First-principles data

Within hybrid DFT (HSE06), an arsenic-on-oxygen substitution in m-ZrO2 (oxygen site having 3 zirconium neighbours, mean distance 2.09 Å, excess of spin-up over spin-down worth 0 μB at charge +5 and 1 μB at charge +4, charge +4 relaxed to a metastable form) (remark: it has rearranged away from the named sites; one charge is never the lowest (negative U)) is found to have a (+5/+4) level relative to the valence band maximum of 3.05 eV and a (+5/+4) level's depth below the conduction band minimum of 2.24 eV.